L12 SnNi3 (Pm-3m) was studied in DFT-r2SCAN, where its D_calc equals 9.76 g/cm³, its E_coh equals 4.43 eV/atom and its D(EF) equals 0.534 per eV per atom.
Cs2B6H6 (Fm-3m) was studied in DFT-r2SCAN, where its D_calc equals 2.55 g/cm³, its E_compound − E_competing phases equals 28 meV/atom and its E_coh equals 4.12 eV/atom.
chalcopyrite GaLiTe2 (I-42d) was studied in r²SCAN+rVV10, where its D_calc equals 4.67 g/cm³, its E_compound − E_competing phases equals -20 meV/atom and its E_coh equals 3.13 eV/atom.
In3AgP2Se2 (P-4m2) was studied in r²SCAN+rVV10, where its D_calc equals 5.26 g/cm³, its E_compound − E_competing phases equals 12 meV/atom and its E_coh equals 3.37 eV/atom.